DFT-r2SCAN predicts that the neutral Au vacancy (V(Au)) in Pt-Au compound PtAu (space group R-3m, no. 166) has a M_tot(with vacancy) − M_tot(pristine) of 0.00 μB.
DFT-r2SCAN predicts that a (31-2) slab of holmium copper sulfide Ho5CuS4 (space group C2/m, no. 12) has a γ_surf of 0.8 J/m2.
DFT-r2SCAN gives LiGe3P3 (space group Pmc21) a shear modulus μ of 24 GPa and an elastic modulus (E) of 59 GPa.
DFT-r2SCAN predicts that the zirconium rhodium telluride Zr6RhTe2 (space group P-62m, no. 189) has a formation energy per atom of -0.7 eV atom⁻¹.
DFT-HSE06 predicts that NaTaN2 (space group R-3m) has a calculated smallest direct band-gap energy Eg,dir of 2.92 eV and a calculated fundamental gap including spin–orbit effects of 2.18 eV.
the study of a defect (r²SCAN, against HSE06's band edges) predicts that a Na substitutional on Ca (Na(Ca)) in calcium silver tantalum oxide Ca2AgTaO6 (space group P21/m, no. 11) has a defect formation energy at mid-gap under the most favorable growth conditions of 0.76 eV.
DFT-r2SCAN gives B1 BaSe a density ρ of 4.89 g/cm3 and an E_coh of 4.67 eV atom⁻¹. Experimentally, it has a density of 5.02 g/cm³ (B1) and a cohesive energy of 800 kJ/mol (heats of formation).
DFT-PBEsol predicts that Y3Fe2Si3 (space group Cmcm) (compare: mixture) has a band gap calculated with the PBEsol functional of 0.00 eV.
DFT-r2SCAN predicts that Mg2Al2S5 (space group P-3m1) has a net spin moment of 0.0 μB/atom.
r²SCAN+U gives NiVO4 (space group Cmcm) a density ρ of 4.31 g/cm3.
DFT-HSE06 predicts that SrTi2O5 (space group Pnma) has a calculated smallest direct band-gap energy Eg,dir of 4.79 eV, a calculated fundamental gap including spin–orbit effects of 4.77 eV, a density ρ of 4.19 g/cm3 and a signed distance to the hull of all other phases (positive above) of 5 meV/atom.
r²SCAN+rVV10 predicts that HgLi2SiO4 (space group I-42m, no. 121) has a density ρ of 5.84 g/cm3, a signed distance to the hull of all other phases (positive above) of 20 meV/atom and an E_coh of 4.69 eV atom⁻¹.
r²SCAN+rVV10 gives the thallium tin bromide Tl6SnBr8 (space group Fm-3m, no. 225) a B0 of 18 GPa.
DFT (LDA) gives a (105) slab of Sc5As4Te (space group Immm, no. 71) a γ_surf of 0.8 J/m2.
DFT-HSE06 predicts that the gadolinium hafnium oxide Gd2Hf2O7 (space group Fd-3m, no. 227) has a calculated band gap Eg of 5.0 eV.
DFT-r2SCAN gives SmBi2O4Br (space group P4/mmm) a shear modulus μ of 39 GPa and an elastic modulus (E) of 100 GPa.